Computed values

With WC, we obtain for orthorhombic uranium oxide U<sub>3</sub>O<sub>8</sub> (Cmmm, No. 65) (remark: doubtful) a DOS within ~0.4 eV of E<sub>F</sub> of 0.824 states/eV per atom and a spin polarization ratio near the Fermi energy of 70.94 %.

With BEEF-vdW, we obtain for trigonal titanium tin niobium selenide TiSn<sub>2</sub>NbSe<sub>8</sub> (P3m1, No. 156) a DOS within ~0.4 eV of E<sub>F</sub> of 0.352 states/eV per atom.

With GFN1-xTB (tight binding), we obtain for monoclinic Pt2 S3 Se5 W2 (Pm, No. 6) (remark: doubtful: it relaxed to a cell whose proportions differ from the given one's by over 8%) a DOS within ~0.4 eV of E<sub>F</sub> of 0.301 states/eV per atom.

Calculations on Zr5NbC5 (C2/m) (-0.75% uniaxial strain along [001]) with r²SCAN+D3(BJ)-ATM yield a DOS within ~0.4 eV of E<sub>F</sub> of 0.313 states/eV per atom, an energy relative to the unstrained structure of 0.879 meV/atom and a σ<sub>uniaxial</sub> (tensile > 0) of -2.772 GPa.

With r2SCAN meta-GGA, we obtain for monoclinic Cu-Rh-Ni-Al compound Cu<sub>4</sub>Rh<sub>2</sub>NiAl<sub>7</sub> (C2/m, No. 12) a DOS within ~0.4 eV of E<sub>F</sub> of 0.257 states/eV per atom.

With mBEEF, we obtain for trigonal C4 Mo2 Nb1 Si1 (P3m1, No. 156) (P3m1 site ordering, fraction of unlike pairs = 10%) a DOS within ~0.4 eV of E<sub>F</sub> of 0.504 states/eV per atom.

With HSE06 hybrid DFT, we obtain for triclinic Pt-Ni-Ag-Ru compound Pt<sub>2</sub>Ni<sub>2</sub>AgRu<sub>3</sub> (P1, No. 1) (remark: doubtful: the average over energy may be far from the value at the Fermi level itself, and can even change the other way) a DOS within ~0.4 eV of E<sub>F</sub> of 0.831 states/eV per atom.

With DFT-LDA, we obtain for trigonal S7 Sn3 Te1 Ti1 (P3m1, No. 156) (uniaxially strained by +2.4% along [11-20], zero transverse strain) (remark: doubtful: the average over energy may be far from the value at the Fermi level itself, and can even change the other way) a DOS within ~0.4 eV of E<sub>F</sub> of 0.309 states/eV per atom.